rev-vdW-DF2 run on reaction Ni(tmeda)Cl2* → NiCl2* + tmeda* on Al/Ni-terminated NiAl(110) precovered with 7.3 CH3 per nm², 1.64 nm² cell, tmeda: tetramethylethylenediamine (remark: this method missed its lab check on clean surfaces' barriers; any barrier to entering the layer is left out; DFT didn't follow the whole path) finished: apparent activation energy relative to the gas-phase reactant = -0.36 eV